Simulation summary

Within DFT (PBEsol), Ti2ZrNbGe2Si6 (C222) is found to have a lattice constant a of 4.898 Å, a lattice constant b of 8.696 Å, a lattice constant c of 8.426 Å, a density of 5.493 g/cm³, a mean distance to the nearest neighbour of 2.581 Å and a shortest distance from Nb to its first shell of neighbours of 2.602 Å.
Within rev-vdW-DF2, hexagonal ReMo$_{3}$S$_{8}$ (P-6m2, #187) is found to have a formation energy of -0.89 eV per atom.
Measurements on Mg2Ge (Fm-3m) find a smallest direct gap of 1.64 eV (antifluorite, E0 transition at k = 0, tentative assignment, electroreflectance). Within HSE06@PBE, cubic dimagnesium germanide is found to have a theoretical smallest direct gap of 1.727 eV.
A 2D form of bismuth triselenide (Bi$_{2}$Se$_{3}$) was studied in HSE06@PBE, where its theoretical smallest direct gap equals 1.743 eV.
Within HSE06@PBE, Bi2Sb2Se3Te3 (Cm) (-1% uniaxial strain along [010]) is found to have a theoretical band gap of 0.45 eV.
AgNO2 (Imm2) (+2.4% uniaxial strain along [100], other dimensions held) was studied in DFT-LDA, where its theoretical band gap equals 0.93 eV.
Within DFT (PBEsol), monoclinic HfZrNb$_{2}$O$_{8}$ (Cm, #8) is found to have a formation energy of -3.00 eV per atom.
orthorhombic LiLaVAs$_{2}$ (Pmmm, #47) (under biaxial strain of +1.2% in the (100) plane) was studied in DFT (PBEsol) (remark: doubtful), where its energy relative to the unstrained cell equals 1.882 meV/atom.
orthorhombic CsO$_{3}$Cl (Pmn2$_{1}$, #31) (under biaxial strain of +1.5% in the (100) plane) was studied in DFT-LDA (remark: doubtful), where its hole mass (harmonic mean over directions) equals 2.721 m_e.
Within PW91, tetragonal NaLiCu$_{2}$Se$_{2}$ (P4mm, #99) (-3% uniaxial strain parallel to [001]) is found to have an energy relative to the unstrained cell of 0.895 meV/atom and a uniaxial stress, positive in tension of -0.506 GPa.
Within GW (G₀W₀@PBEsol), monoclinic SnGe$_{2}$SiO$_{8}$ (P2/m, #10) (under biaxial strain of +1% in the (001) plane) is found to have a theoretical smallest direct gap of 3.596 eV.
o-hafnium dioxide (Pca2$_{1}$, #29) was studied in DFT (PBEsol), where its mean electron effective mass equals 1.82 electron masses.